Simulation summary

* Ca₃MoO₆ (R-3, No. 148), Fe interstitial: r2SCAN, against HSE06's band edges deepest defect transition level, from the nearer of the VBM and CBM 1.98 eV
* Sr₃Pd₂As₃ (Cmcm, No. 63): r2SCAN meta-GGA mass per unit volume 5.90 g cm⁻³, formation energy with respect to competing phases 28 meV/atom, atomisation energy per atom 3.88 eV per atom, density of states at the Fermi level 0.27 per eV per atom
* SrHg₂(0001) (P6/mmm, No. 191): r2SCAN+rVV10 surface energy per unit area 0.75 J m-2
* zinc aluminum sulfide (I-4, No. 82): HISS computed Eg (HISS) 4.74 eV, computed excess of the smallest direct bandgap over the fundamental bandgap at the HISS level 0.03 eV; vs experiment: ZnAl2S4 (spinel, Fd-3m): band gap = 3.42 eV
* magnesium carbodiimide (R-3m, No. 166): HSE06 hybrid DFT formation energy per atom -0.63 eV per atom; vs experiment: formation enthalpy = -61 kcal/mol, or -0.661 eV/atom (298 K)
* Sn₁₆O₃₁S (Cm, No. 8), spin-unpolarized: r2SCANh mean atomic volume 12.2 Å3/atom
* MgZn3Te4 (I-42m): DD-r2SCANH with spin-orbit coupling DD-r²SCANH Eg(min. direct) − Eg(fundamental) 0.00 eV
* In2SbP (I-42d): r2SCAN meta-GGA net magnetization 0.00 Bohr magnetons per atom
* HfSnO₄ (Cmmm, No. 65), ion: Cu, by: interstitial, directions: 1: r2SCAN (on a learned potential's structures, which DFT didn't relax again where its forces were small, with any size correction from that potential's own relaxations) interstitial Cu migration barrier along the lowest-energy path 0.176 eV
* SnSb₁₂O₂₀ (I23, No. 197): r2SCAN meta-GGA net magnetization 0.00 Bohr magnetons per atom
* Cu3BSe4 (I-42m): r2SCAN+rVV10 mean atomic volume 18.3 Å3/atom
* V₂FeSi(011) (Ama2, No. 40): r2SCAN meta-GGA surface energy per unit area 2.42 J m-2